compound, space group, case, method, remark, result
CdMoO2(PO4), No. 14, "element: O, site: O3", BSE on r2SCAN, -, depth of the O K edge's first peak under the conduction band by the Bethe-Salpeter equation 2.7 eV; linear dichroism of the O K edge 4.09 Mb
HgTeO3, No. 2, (10-1)-oriented surface, r²SCAN, -, surface energy 0.23 J/m2
AgScO2, No. 194, (21-30)-oriented surface, r²SCAN, -, surface energy 1.08 J/m2
Fe8O9, No. 2, -, r2SCAN+U, -, bulk modulus 157 GPa
Ba2Te3, No. 2, -, G0W0 with spin-orbit coupling, -, calculated band gap 1.91 eV
LaBi4Fe5O15, P1, -, "HSE06, on the structure from r2SCAN+U, of the electrons alone, at long wavelengths", -, birefringence 0.120; refractive index 2.479
Ti4Co3, No. 148, (10-11)-oriented surface, r²SCAN, -, work function 3.50 eV
Zr4N3, No. 12, -, r2SCAN with the coupling to phonons, -, "Sommerfeld coefficient γ in r2SCAN, with any correction for spin-orbit coupling 8.91 mJ/(mol K²)"
In3GaP4, P-43m, -, r²SCAN, -, electronic permittivity by r2SCAN 9.72
Ba4Nb3O10, I4/mmm, -, r²SCAN, -, formation energy -3.08 eV/atom
Pr6OsO12, No. 148, -, r²SCAN, 4f moments left out; the magnetic order is undecided, largest atomic moment 0.91 μB; magnetisation 0.08 T; lead of parallel spins over the best other order 1 meV per magnetic atom
Sc4ZrO, No. 15, -, r²SCAN, the magnetic order is undecided, largest atomic moment 0.15 μB; magnetisation 0.00 T; size of the spin polarisation at Fermi level 0.00 %; lead of parallel spins over the best other order -4 meV per magnetic atom